| Formula | Symmetry | System | Theory | Mean distance to the nearest neighbour [Å] | Distance between the film's outermost nuclei [Å] | Shortest distance between two atoms [Å] |
|---|---|---|---|---|---|---|
| Li2Ta3N5 | C2/m | (001) surface, 9.6 Å film | r²SCAN | 2.034 | 8.797 | 1.881 |
| tetragonal Sn4AuCo(101) slab | P4/mmm | 3.7 Å film | r²SCAN | 2.624 | 2.034 | 2.519 |
| PdAu3Sn6 | P21/c | (001) surface, 19.2 Å film | GGA-PBEsol | 2.704 | 18.30 | 2.616 |
| rhombohedral Sn5Pt2(10-11) slab | R-3m | 7.8 Å film | r²SCAN | 2.748 | 6.818 | 2.679 |